* a-Al2O3 with OH coverage of 7.2 nm⁻², surface O atom (bonded to H and Al, and to B of the adsorbate; 0.2 Å below the adsorbate-free surface's top heavy atom) beside intact adsorbed BF3, coverage 0.90 × 10¹⁴ cm⁻²: r²SCAN ΔSCF on r²SCAN+rVV10 geometries (remark: its lab check passed, but had no case like this; one small patch, and a learned potential made the glass; the surface is metastable, as it has a lower form; a bond of the surface opens) core-level O 1s binding energy (from the vacuum level of the adsorbate-free surface, calibrated to one measured line) 539.04 eV, core-level O 1s binding-energy shift (relative to the substrate's own line) 3.01 eV, initial-state part of the O 1s shift (relative to the substrate's own line) 1.73 eV, final-state (screening) part of the O 1s shift (relative to the substrate's own line) 1.28 eV
* α-cristobalite SiO2(101) with 4.9 single silanols per nm², O atom (in a molecule with no bond to the surface; bonded to C; accepting 2 H bonds from O) of intact adsorbed tBuCOOH, coverage 0.61 per nm²: PBEsol ΔSCF on r²SCAN+rVV10 geometries (remark: its lab check passed, but had no case like this) core-level O 1s binding energy (from the vacuum level of the adsorbate-free surface, calibrated to one measured line) 538.05 eV, core-level O 1s binding-energy shift (relative to the substrate's own line) 0.11 eV